low-density amorphous structure of InGaZnO4 at 5.24 grams per cubic centimetre, O atom (bonded to 2 Ga and 1 Zn; 3.52 Å from the defect) at interstitial H (charge -1; as H on metal; nearest metals In at 1.8 Å, In at 1.9 Å, Zn at 2.6 Å, Ga at 2.8 Å and In at 3.4 Å)
functional: LAK on r2SCAN geometries
remark: such values missed their lab check; a learned potential made the glass; usually not the lowest form at this charge; includes a lasting rearrangement of the glass
quadrupole coupling C_Q of ¹⁷O: 4.81 MHz